First-principles data

Ca3Ni2Ga3 (P21/m) was studied in r2SCAN, where its DOS near E_F (about ±0.4 eV) equals 0.584 states/eV per atom. Within vdW-DF2, Mg on the Zn site (8-fold site) in Ag1 Au5 Zn4 (P4/mmm) (1 out of 16) is found to have a DOS near E_F (about ±0.4 eV) of 0.252 states/eV per atom.